compound; space group; case; functional; remark; result
α-Mg2V2O7; P21/c; -; PET-OMAD-S (machine-learned potential); -; lowest optical phonon at the zone centre (negative if imaginary) 110.6 cm⁻¹
tetragonal Co3Ru2; P4/mmm, no. 123; -; DFT (PBEsol); -; "transverse speed of sound in a polycrystal 3.859 km/s; elastic Debye temperature 565.5 K"
monoclinic FeTi2S4; C2/m, no. 12; at 2 GPa; TM; -; calculated band gap 0.00 eV
monoclinic Mo2Cr3C2; C2/m, no. 12; -; DFT (PBEsol); doubtful: the average over energy may be far from the value at the Fermi level itself, and can even change the other way; density of states within about 0.2 eV of the Fermi level 0.678 states/eV per atom
rhombohedral LiRuBi2O6; R3, no. 146; -; TASK; not the ground state; largest spin moment on one atom 2.053 μB
trigonal Ni2AgCuIn2; P3m1, no. 156; -; PBEsol+DMFT; -; "largest lasting moment of a d shell in the paramagnet 0.086 μB; largest instantaneous moment of a d shell 0.949 μB; mass enhancement of the quasiparticles 1.282"
rhombohedral FeMn3Ni3; R3m, no. 160; +1.6% uniaxial strain along [0001]; DFT (PBEsol); -; "density of states within about 0.2 eV of the Fermi level 1.539 states/eV per atom; energy relative to the unstrained cell 3.769 meV/atom; uniaxial stress, positive in tension 7.115 GPa"
rhombohedral VRe; R-3m, no. 166; -; DFT (r2SCAN); -; "density 13.81 g/cm³; mean distance to the nearest neighbour 2.604 Å; lattice constant a 2.859 Å; lattice constant c 12.08 Å; shortest distance from Re to another atom 2.604 Å"
Na3VTe4; I-43m; -; PBEsol+DMFT; -; "largest lasting moment of a d shell in the paramagnet 0.096 μB; largest instantaneous moment of a d shell 1.822 μB"
monoclinic ZrSe3; P21/m, no. 11; +3% biaxial strain in the (001) plane, other dimensions held; r2SCAN+D3(BJ); -; "onset of strong absorption (10 per μm) 1.917 eV; reflectance at 589 nm 31.04 %; refractive index at 589 nm 3.390; extinction coefficient at 589 nm 0.626; refractive index at 193 nm 1.452; extinction coefficient at 193 nm 2.109"
cubic Y2MnS4; Fd-3m, no. 227; +3% uniaxial strain along [001]; hybrid DFT (HSE06); -; largest spin moment on one atom 4.313 μB
tetragonal Fe6InSb; P4/mmm, no. 123; -; SOGGA11; -; "density of states within about 0.2 eV of the Fermi level 0.848 states/eV per atom; spin polarisation near the Fermi level -20.71 %; largest spin moment on one atom 2.488 μB"
Zr4C3; R-3m; -; DFT (PBEsol); -; bulk modulus 164 GPa
trigonal ordered Hg0.75Zn0.25S0.5Se0.5; P3m1, no. 156; +1% uniaxial strain along [1-100], other dimensions held; DFT (r2SCAN); -; "mean distance to the nearest neighbour 2.533 Å; shortest distance from Zn to its first shell of neighbours 2.454 Å; longest distance from Zn to its first shell of neighbours 2.505 Å"
orthorhombic W5Co; Cmmm, no. 65; -; DFT (r2SCAN); -; calculated band gap 0.00 eV
Hf2Au4Cd3; P-3m1; -; PET-MAD-S 1.6 (machine-learned potential); without LO-TO splitting; highest zone-center phonon 141 cm-1